Simulation summary

[r2SCAN+U] orthorhombic Rh2EuSb [Cmcm]: energy of the trivalent state above the divalent one = 0.17 eV per ion, shrinkage in volume from the divalent to the trivalent state = 3.1 %